Simulation summary

| Crystal | Space group | System | Theory | Result |
|---|---|---|---|---|
| CdI2-type VCl<sub>2</sub> | No. 164 | temp. 600 K | r²SCAN+U+rVV10 | κ<sub>ph</sub> ∥ a 8.0 W/(m K); lattice thermal conductivity κ<sub>l</sub> in the b direction 8.0 W/(m K); lattice thermal conductivity along the c axis 0.78 W/(m K) |
| Ca<sub>3</sub>YAs<sub>3</sub> | No. 198 | temp. 600 K | r²SCAN | phonon thermal conductivity (κ<sub>ph</sub>) 1.3 W/(m K); lattice thermal conductivity κ<sub>pure</sub> of isotopically pure material 1.3 W/(m K); κ<sub>ph</sub> with boundary scattering for 100 nm grains 1.2 W/(m K); lattice heat diffusivity 0.78 mm²/s; C<sub>V</sub> per unit volume 1.64 MJ/(m³ K); heat-capacity-weighted relative anharmonic linewidth (% of phonon frequency) 3.0 |
| Ga<sub>4</sub>SnO<sub>7</sub> | No. 31 | temp. 600 K | r²SCAN | phonon thermal conductivity (κ<sub>ph</sub>) 1.8 W/(m K); lattice thermal conductivity κ<sub>pure</sub> of isotopically pure material 1.9 W/(m K); κ<sub>ph</sub> with boundary scattering for 100 nm grains 1.5 W/(m K); lattice heat diffusivity 0.71 mm²/s; C<sub>V</sub> per unit volume 2.61 MJ/(m³ K); heat-capacity-weighted relative anharmonic linewidth (% of phonon frequency) 4.4 |
| In3O3N | R-3m | at 600 K | r²SCAN | κ<sub>ph</sub> ∥ a 8.4 W/(m K); lattice thermal conductivity κ<sub>l</sub> in the b direction 8.4 W/(m K); lattice thermal conductivity along the c axis 9.4 W/(m K) |